Simulation summary

Ba$_{2}$UCd$_{2}$As$_{4}$ (space group C2/m)
functional: r²SCAN+rVV10
NN Cd–As separation: 2.65 Å
NN U–As separation: 2.92 Å
NN Ba–As separation: 3.37 Å

Cs$_{4}$HCl$_{2}$F (space group P2/m)
functional: r²SCAN+rVV10
NN Cs–F separation: 3.05 Å
NN Cs–H separation: 3.13 Å
NN Cs–Cl separation: 3.38 Å